Calculated properties

Q: What does HSE06 give for a vanadium dopant on a zirconium site in PZT 50/50 in R3m (remark: this method missed its lab check on levels)?
A: The ZPL energy for electron capture by the +1 charge state is 2.13 eV, the E_rel (e⁻ capture at q = +1) is 1.23 eV, the mean phonon energy ħω for electron capture at q = +1 is 85 meV, the classical NMP barrier (e⁻ capture, initial charge state +1) is 0.17 eV, the PL band maximum ħω_max for radiative capture of a CBM electron in charge state +1 is 0.91 eV and the full width at half maximum of the emission band at room temperature for electron capture at charge +1 is 0.79 eV.

Task: estimate the DD-RSH-CAM result for Ir on Si's site in GeSi3 in P-4m2 (an ordered alloy, on the 1c site with 4 Si neighbours at a mean 2.36 Å) (remark: a charge may not be stable; this method missed its lab check on levels).
Answer: zero-phonon line (ZPL) for hole capture at q = 0 0.46 eV

Task: estimate the HSE06 result for B on Se's site in 2H-MoSe2 in P63/mmc.
Answer: ZPL energy for electron capture by the 0 charge state 1.19 eV, E_rel (e⁻ capture at q = 0) 0.08 eV, mean phonon energy ħω for electron capture at q = 0 53 meV, Huang–Rhys factor (lower bound) for electron capture in the 0 charge state 1.6, classical NMP barrier (e⁻ capture, initial charge state 0) 3.61 eV and PL band maximum ħω_max for radiative capture of a CBM electron in charge state 0 1.10 eV

Q: What does HSE06 give for W on B's site in BN in F-43m?
A: The zero-phonon line (ZPL) for hole capture at q = 0 is 4.20 eV, the dFC (hole capture, initial charge state 0) is 0.57 eV, the mean energy of the phonons coupled to hole capture by a centre of charge 0 is 100 meV, the crossing-point barrier for nonradiative multiphonon hole capture by the center in charge state 0 is 5.77 eV, the Eem (radiative h⁺ capture, initial charge 0) is 3.63 eV and the luminescence band width at room temperature for capture of a hole by the defect with charge 0 is 0.57 eV.

Task: estimate the r²SCAN with HSE06 band edges result for a magnesium dopant on a tin site in rutile tin dioxide.
Answer: zero-phonon line (ZPL) for hole capture at q = -2 1.57 eV, dFC (hole capture, initial charge state -2) 0.31 eV, mean energy of the phonons coupled to hole capture by a centre of charge -2 53 meV, lower-bound Huang-Rhys factor for capture of a hole by the defect with charge -2 5.8, crossing-point barrier for nonradiative multiphonon hole capture by the center in charge state -2 1.27 eV and luminescence band width at room temperature for capture of a hole by the defect with charge -2 0.34 eV

Task: estimate the HSE06 result for a sodium dopant on a calcium site in fluorite calcium fluoride (remark: a lower state may be missing; not checked against measurements).
Answer: ZPL energy for electron capture by the 0 charge state 8.20 eV, E_rel (e⁻ capture at q = 0) 3.42 eV, mean phonon energy ħω for electron capture at q = 0 55 meV, Huang–Rhys factor (lower bound) for electron capture in the 0 charge state 62.0, classical NMP barrier (e⁻ capture, initial charge state 0) 1.68 eV and PL band maximum ħω_max for radiative capture of a CBM electron in charge state 0 4.79 eV

Task: estimate the HSE06 result for a tantalum dopant on a carbon site in 4H-silicon carbide (on the 2a site with 4 Si neighbours at a mean 1.89 Å).
Answer: ZPL energy for electron capture by the +2 charge state 1.86 eV, E_rel (e⁻ capture at q = +2) 0.42 eV, mean phonon energy ħω for electron capture at q = +2 61 meV, classical NMP barrier (e⁻ capture, initial charge state +2) 1.25 eV, PL band maximum ħω_max for radiative capture of a CBM electron in charge state +2 1.44 eV and full width at half maximum of the emission band at room temperature for electron capture at charge +2 0.41 eV

Task: estimate the DD-RSH-CAM result for niobium at a substitutional site in diamond cubic silicon in Fd-3m.
Answer: zero-phonon line (ZPL) for hole capture at q = -1 0.68 eV

Task: estimate the r²SCAN with HSE06 band edges result for a cobalt dopant on a gallium site in indium gallium zinc oxide in R3m (remark: this method missed its lab check on levels).
Answer: ZPL energy for electron capture by the +1 charge state 1.85 eV, E_rel (e⁻ capture at q = +1) 1.07 eV, mean phonon energy ħω for electron capture at q = +1 50 meV, Huang–Rhys factor (lower bound) for electron capture in the +1 charge state 21.6, classical NMP barrier (e⁻ capture, initial charge state +1) 0.14 eV and full width at half maximum of the emission band at room temperature for electron capture at charge +1 0.63 eV

Q: What does HSE06 give for a tantalum dopant on an indium site in ZB indium phosphide?
A: The zero-phonon line (ZPL) for hole capture at q = 0 is 0.92 eV, the dFC (hole capture, initial charge state 0) is 0.12 eV, the Eem (radiative h⁺ capture, initial charge 0) is 0.80 eV and the luminescence band width at room temperature for capture of a hole by the defect with charge 0 is 0.18 eV.

Q: What does DD-RSH-CAM give for a gold dopant on a germanium site in zinc-blende Ge0.5Si0.5?
A: The ZPL energy for electron capture by the 0 charge state is 0.51 eV.

Task: estimate the DD-RSH-CAM result for a sodium dopant on a boron site in Al7BN8 in Cm (an ordered alloy).
Answer: ZPL energy for electron capture by the -1 charge state 3.99 eV, E_rel (e⁻ capture at q = -1) 0.85 eV, mean phonon energy ħω for electron capture at q = -1 83 meV, Huang–Rhys factor (lower bound) for electron capture in the -1 charge state 10.2, classical NMP barrier (e⁻ capture, initial charge state -1) 2.92 eV and PL band maximum ħω_max for radiative capture of a CBM electron in charge state -1 3.14 eV